compound & space group & system & theory & softest optical mode frequency at q = 0 (negative if unstable) [cm⁻¹] \\
\hline
GeSi2 & I-4m2 & uniaxially strained by +1% along [001] & PBE & 98.74 \\
MoTe2 & - & sheet & PET-OMat-S (machine-learned potential) & 114.8 \\